Q: What does LAK give for Al_Ti in the TiN(111)/a-HfO2/TiN(111) stack with 5.2 excess O per nm² (in the interfacial atomic layer of the electrode at interface 1, 3 N and 3 O nearest neighbours, areal density 8.6×10¹³ cm⁻²) (remark: one site in one model; only its sign was checked against measurements)?
A: The electron barrier shift (positive for an increase in effective work function) is -0.03 eV.